First-principles data

r²SCAN predicts that KYHP₃O₁₀ [P1̄] has a second-order elastic constant C11 of 120 GPa, a second-order elastic constant C12 of 30.2 GPa, a second-order elastic constant C13 of 26.0 GPa, a second-order elastic constant C22 of 76.6 GPa, a second-order elastic constant C23 of 23.9 GPa and a second-order elastic constant C33 of 79.8 GPa.
r²SCAN predicts that lanthanum oxytelluride (La₂O₂Te) [I4/mmm] has a second-order elastic constant C11 of 156 GPa, a second-order elastic constant C12 of 40.0 GPa, a second-order elastic constant C13 of 40.5 GPa, a second-order elastic constant C33 of 106 GPa, a second-order elastic constant C44 of 21.9 GPa and a second-order elastic constant C66 of 52.1 GPa.